First-principles data

ordered W$_{0.5}$Mo$_{0.5}$S$_2$ (R3m); r2SCAN+rVV10 (remark: without LO-TO splitting); highest-frequency Γ mode without LO–TO splitting 472 cm⁻¹